First-principles data

Ga4NP3 (space group P-4m2)
functional: GW (G0W0@PBE)
calculated min. direct gap: 1.039 eV

KAgBrI (space group R3m)
functional: MS2
calculated min. direct gap: 2.601 eV

MgZn5O6 (space group #8), (001) biaxial strain, ε = -0.8%
functional: LDA
calculated min. direct gap: 1.048 eV

WMo3Te8 (space group Imm2), at 6 GPa
functional: LDA
calculated min. direct gap: 0.903 eV

GeSc2SeTe3 (space group #44)
functional: HSEsol
calculated min. direct gap: 0.816 eV

Pb5S4Se (space group #166), [1-100] axis strained uniaxially by +1.6%
functional: PBE
calculated min. direct gap: 0.477 eV

W2S3Se (space group #31)
functional: HSE06@PBE
calculated min. direct gap: 1.946 eV

ZrGeSi2O8 (space group #6)
functional: HSE06@PBE
calculated min. direct gap: 3.467 eV